GGA-PBE predicts that Ti3InO6 (space group R3) has a net spin moment of 0.28 μ_B/atom.
SevenNet-l3i5 (machine-learned potential) predicts that TeSiO4 (space group Cmmm) has a volume per atom of 11.0 Å³ per atom.
GGA-PBEsol predicts that HfZrNb2Si4 (space group Pmmm) (P = 3 GPa) has a computed band-gap energy of 0.00 eV.
PBE+U gives LiCu2VF7 (space group C2/c) a cell parameter a of 11.59 angstrom, a b-axis lattice constant of 7.563 angstrom, a lattice parameter c of 7.514 angstrom and an interaxial angle β in the conventional cell of 118.8 °.
r2SCAN meta-GGA predicts that In6SbAs2P3 (space group P31m) has a computed minimum vertical band gap of 0.271 eV.
DFT-LDA gives Hf3Nb4C3N4 (space group Cm) (remark: doubtful: it includes the strain energy of another functional's geometry) a ΔHf of -1.35 eV per atom.
MACE-MPA-0 (machine-learned potential) predicts that Mn2Fe3Ni5 (space group P2/m) (+1.5% biaxial strain in the (001) plane) has an energy relative to the unstrained structure of 3.983 meV per atom and an average in-plane stress (tensile positive) of 3.507 GPa.
DFT-LDA predicts that CoPtSi2 (space group P21) has a ΔHf of -0.54 eV per atom.
PET-OMat-S (machine-learned potential) gives TaZr2P3 (space group I4/mmm) a lowest q = 0 optical phonon frequency ν_opt (minus sign if imaginary) of 14.21 1/cm.
PET-OMat-S (machine-learned potential) gives NbCoAl10 (space group R-3) a volume per atom of 15.5 Å³ per atom.
AM05 gives ZrNiSi2 (space group Pmn21) (-1% biaxial strain in the (010) plane) a DOS near EF (about ±0.2 eV) of 0.291 states/eV per atom.
AM05 predicts that PtCoB2 (space group I-4m2) (remark: doubtful: it includes the strain energy of another functional's geometry) has a ΔHf of -0.14 eV per atom.
rev-vdW-DF2 gives WMoSTe3 (space group Pmc21) (+3% (001) biaxial strain) (remark: doubtful) a harmonic mean of the directional hole effective masses of 1.250 m_e and an energy relative to the unstrained structure of 21.07 meV per atom.
EAM (force field) predicts that PtCoPd (space group I4mm) has a compression modulus of 238 GPa.
PBE+D3(BJ) gives MgCdSn2O6 (space group R3) a volume per atom of 12.6 Å³ per atom.
GGA-PBE predicts that a two-dimensional structure of HfSTe (strained +1.2% along both in-plane axes) has a lowest q = 0 optical phonon frequency ν_opt (minus sign if imaginary) of 86.43 1/cm.